Computed values

Ba2GdNpO6 (Fm-3m) | r²SCAN | calculated bandgap 1.06 eV
F<sub>9</sub>Fe<sub>3</sub>Tl (Amm2, No. 38) | r2SCAN+U | fluorine 2p occupation number per atom 5.7 | occupied F 2p band center relative to the valence band maximum -5.41 eV
SrCaGaAl (Amm2) | r²SCAN | mean Bader charge on strontium atoms 1.30 e | mean Bader charge on calcium atoms 1.33 e | mean Bader charge on gallium atoms -2.03 e | mean Bader charge on aluminum atoms -0.60 e
Ag<sub>2</sub>S<sub>2</sub>SeTe (Cc, No. 9) | r2SCAN+rVV10 | bandgap pressure coefficient α<sub>P</sub> -268 meV/GPa | calculated band-gap deformation potential dE_g/d ln V 5.38 eV | calculated dE_g^dir/d ln V 5.38 eV | bulk modulus of elasticity 20.0 GPa